r2SCAN meta-GGA predicts that a thin (001)-oriented layer of Au1 Ca4 Pt1 (ca. 11 Å thick, in the ordered crystal's own setting, outermost Ca sites occupied by Sr) has a work function of 2.71 eV.
r2SCAN meta-GGA predicts that Ge2 Si4 V3 in C2, #5 has a mean distance from Si to its 10 nearest neighbours of 2.601 Å and a mean distance from Ge to its 10 nearest neighbours of 2.611 Å.
r2SCAN meta-GGA gives the La1 Ni1 Si1 Sn1(001) surface in Cmcm, #63 (6.5 Å thick film) a work function of 3.92 eV.
r2SCAN+rVV10 gives the $\mathrm{Fe_{Ag}}$ defect in Ag1 C1 N1 O1 in R$\bar{3}$, #148 (sublattice concentration 1/6) a net spin moment of the cell of 3 μB and a largest spin moment on one atom of 2.950 μB.
r2SCAN meta-GGA predicts that Co1 Pt3 in R$\bar{3}$m, #166 has a lattice constant a of 2.728 Å, a lattice constant c of 26.86 Å, a density of 18.53 g/cm³, a mean distance to the nearest neighbour of 2.633 Å and a shortest distance between two atoms of 2.601 Å.
HSE06 hybrid DFT predicts that the Ag3 Ir1 Y4(110) surface in P4/mmm, #123 (12.4 Å thick film) has a calculated band gap of 0.00 eV.
r2SCAN meta-GGA predicts that the $\mathrm{O_{i}}^{0}$ defect in As3 Ca2 La4 N2 in I4/mmm, #139 (simulation box of 33 atoms) has a largest shift of a host atom of 0.504 Å.
SCAN+rVV10 gives Sr3Au9Ag2 in C2/m a density of states within about 0.4 eV of the Fermi level of 0.264 states/eV per atom.